Calculations on a-Hf₂₉.₁La₅.₁O₆₅.₈ with r2SCAN+rVV10 (remark: a learned potential made the glass) yield an average Hf Born effective charge Z* of 4.93 e, an average La Born effective charge Z* of 4.29 e and an average O Born effective charge Z* of -2.52 e.